First-principles data

| Crystal | Symmetry | System | Theory | Remark | Result |
|---|---|---|---|---|---|
| tetragonal Si₃CGe₂ | I4̄m2 | -3.6% strain applied along the [110] axis | HSEsol | - | strain-induced change in total energy 10.29 meV/atom; σ_uniaxial (tensile > 0) -5.287 GPa |
| tetragonal AgAuZnCl₄ | I4̄ | - | PBEsol | - | mh* (harmonic average over directions) 1.153 m_e; ω_max(Γ) of the simulation cell 284.6 1/cm |
| monoclinic HgZn₃S₄ | Cm | at 0.5 GPa | HSE06 | - | volume 21.2 Å3/atom |
| tetragonal LaYV₂O₈ | I4̄m2 | - | HSE06 | - | computed energy gap 4.50 eV |
| La6BiAsO12 | R-3 | - | PBEsol+D3 | doubtful: it includes the strain energy of another functional's geometry | mixing energy relative to La₃BiO₆ and La₃AsO₆ in the R3̄ structure -17.96 meV/atom |
| Heusler Cu₂ZnAl | - | - | HSE06 | - | volume 13.1 Å3/atom |
| Cu2HgGeS2Te2 | Fmm2 | - | HSE06 | doubtful | computed lowest direct band-gap energy E_dir 0.635 eV |
| cubic Mg₆ZnAl | Pm3̄ | - | PBEsol | doubtful | density of states within about 0.2 eV of the Fermi energy 0.318 states/eV per atom |
| tetragonal PdCuZn₂ | P4/mmm | - | HSE06 | doubtful: it includes the strain energy of another functional's geometry | heat of formation -0.39 eV per atom |
| orthorhombic Ga₅N₄P | Imm2 | - | PET-MAD-S 1.6 (machine-learned potential) | - | bulk modulus B 155 GPa |
| Sr2Ni2Si5Ge | Amm2 | at 4 GPa | r2SCAN | - | cell length a 5.843 Å; cell length b 5.853 Å; unit-cell parameter c 9.749 Å; theoretical density 5.037 g/cm^3; avg. NN distance rNN 2.459 Å; smallest first-neighbour distance of silicon 2.288 Å |
| triclinic KVOBr₃Cl | P1 | - | r2SCAN | - | computed energy gap 1.02 eV |